Computed values

Calculations on the reaction C6H6O3P* + H* → PhPO3H2 at a full inhibitor layer of phenylphosphonic acid (bound by PhPO3H2 + OH* → PC6H5O3* + H* + H2O; 3.3 per nm²) on a-HfO₂ slab with 6.7 surface OH per nm² (1.19 nm² supercell) with optB88-vdW//r²SCAN+rVV10 (remark: r2SCAN+rVV10 missed its lab check on layers' densities and losses; one patch of a glass that a learned potential made) yield a ΔEr (gaseous product desorbed) of 4.19 eV.